Calculated properties

With DFT (PBEsol), we obtain for Cd4HgTe5 (R3m) a density of 6.238 g cm⁻³, an average distance from each atom to its closest neighbor of 2.813 Å, a cell length a of 4.597 Å, a unit cell dimension c of 56.23 Å and an average distance from the Hg site to its 4 nearest neighbors of 2.817 Å.

Calculations on Sn4STe7 (Pm) with rev-vdW-DF2 yield a density of 5.999 g cm⁻³, an average distance from each atom to its closest neighbor of 2.839 Å, a cell length a of 7.127 Å, a b of 4.282 Å, a unit cell dimension c of 12.71 Å and a cell angle beta (conventional cell) of 92.01 degrees.

Calculations on zinc aluminate spinel ((001)-plane biaxial strain: -0.8%) with DFT (PBE) yield a density of 4.488 g cm⁻³, an average distance from each atom to its closest neighbor of 1.930 Å, a smallest first-neighbour distance of zinc of 1.969 Å, a longest Zn–X distance (X = first-shell neighbor) of 1.969 Å and a relative change in the (001) interplanar spacing of 0.857 %. When unstrained ZnAl2O4 (gahnite, Fd-3m) is measured, the density is 4.62 g/cm³.

Calculations on Sn3Si5 (C2/c) with DFT (PBE) yield a density of 4.008 g cm⁻³, an average distance from each atom to its closest neighbor of 2.462 Å, a cell length a of 8.360 Å, a b of 11.77 Å, a unit cell dimension c of 9.343 Å and a cell angle beta (conventional cell) of 116.5 degrees.

With r2SCAN meta-GGA, we obtain for Mg3CdZn2O6 (P3m1) a density of 4.555 g cm⁻³, an average distance from each atom to its closest neighbor of 1.980 Å, a cell length a of 3.275 Å, a unit cell dimension c of 16.18 Å and an average distance from the O site to its 4 nearest neighbors of 2.015 Å.

Calculations on InSc3N4 (I4/mmm) with DFT (PBEsol) yield a density of 5.489 g cm⁻³, an average distance from each atom to its closest neighbor of 2.230 Å, a cell length a of 4.516 Å, a unit cell dimension c of 9.069 Å and an average distance from the In site to its 6 nearest neighbors of 2.290 Å.

Calculations on BaCa2F6 (P-3m1) (ordered P3m1 structure with 17% unlike-atom pairs) with DFT (PBEsol) yield a density of 3.984 g cm⁻³, an average distance from each atom to its closest neighbor of 2.364 Å, a cell length a of 4.036 Å and a unit cell dimension c of 19.58 Å.

Calculations on CaZnBiF (P4/nmm) with r2SCAN meta-GGA yield a density of 6.642 g cm⁻³, an average distance from each atom to its closest neighbor of 2.595 Å, a cell length a of 4.223 Å, a unit cell dimension c of 9.346 Å and an average distance from the Zn site to its 8 nearest neighbors of 2.884 Å.